{"formula": "chrysoberyl (BeAl2O4)", "observed": "band gap 9.0 eV (chrysoberyl, single crystal)", "xc": "GW (G0W0 from r²SCAN)", "calculated band gap [eV]": 10.04}
{"formula": "Ba2 Hg1 O6 Ta1", "sg": "Fm-3m, No. 225", "xc": "r²SCAN+rVV10", "a-axis plasma frequency [eV]": 3.37, "Drude plasma frequency for E ∥ b [eV]": 3.37, "ω_p (E ∥ c) [eV]": 3.37, "largest principal plasma frequency [eV]": 3.37}
{"formula": "Lu3HfPt4Sn4", "sg": "P-43m", "case": "(111) surface", "xc": "DFT-r2SCAN", "E_surf [J/m2]": 1.40}
{"formula": "Po1 Se3", "sg": "Cmcm, No. 63", "xc": "optB86b-vdW", "calculated band gap [eV]": 0.00}